Compound; Symmetry; Method; Result
HfRhPdZn; F-43m; DFT-r2SCAN; enthalpy of formation -0.75 eV per atom
Ba2Ga5Ge3; Ibam; DFT-r2SCAN; average volume per atom 22.9 Å³/atom